First-principles data

* Mg2Rh5Si2Sb in P4/mbm: DFT-r2SCAN modulus of rigidity (G) 76.0 GPa, elastic modulus 198 GPa, Poisson's ratio ν 0.30, density ρ 8.04 g/cm^3, hydrostatic bulk modulus 163 GPa, elastic anisotropy index Aᵁ 0.11
* Ge7 V10 in P3̄1m: DFT-r2SCAN modulus of rigidity (G) 102 GPa, elastic modulus 241 GPa, Poisson's ratio ν 0.18, density ρ 7.06 g/cm^3, hydrostatic bulk modulus 125 GPa, elastic anisotropy index Aᵁ 0.20
* Cr1 Ni1 P2 Sr1 in I4̄m2: DFT-r2SCAN modulus of rigidity (G) 46.5 GPa, elastic modulus 117 GPa, Poisson's ratio ν 0.25, density ρ 4.87 g/cm^3, hydrostatic bulk modulus 77.1 GPa, elastic anisotropy index Aᵁ 0.60
* Ag1 K1 S1 in Pnma: r2SCAN+rVV10 modulus of rigidity (G) 6.4 GPa, elastic modulus 17.0 GPa, Poisson's ratio ν 0.33, density ρ 3.25 g/cm^3, hydrostatic bulk modulus 14.7 GPa, elastic anisotropy index Aᵁ 2.3
* Ag1 S3 Sb2 Te1 in R3̄m: r2SCAN+rVV10 modulus of rigidity (G) 13.0 GPa, elastic modulus 36.2 GPa, Poisson's ratio ν 0.39, density ρ 5.32 g/cm^3, hydrostatic bulk modulus 55.8 GPa, elastic anisotropy index Aᵁ 1.1
* Fe1 P2 Zr6 in P6̄2m: DFT-r2SCAN modulus of rigidity (G) 64.6 GPa, elastic modulus 165 GPa, Poisson's ratio ν 0.28, density ρ 6.55 g/cm^3, hydrostatic bulk modulus 123 GPa, elastic anisotropy index Aᵁ 0.24
* Cr2 Mg1 S8 V2 in Imm2: DFT-r2SCAN modulus of rigidity (G) 26.9 GPa, elastic modulus 71.1 GPa, Poisson's ratio ν 0.32, density ρ 3.31 g/cm^3, hydrostatic bulk modulus 66.5 GPa, elastic anisotropy index Aᵁ 0.55
* DyPd2Si in Pnma: DFT-r2SCAN modulus of rigidity (G) 52.5 GPa, elastic modulus 140 GPa, Poisson's ratio ν 0.33, density ρ 9.62 g/cm^3, hydrostatic bulk modulus 138 GPa, elastic anisotropy index Aᵁ 0.17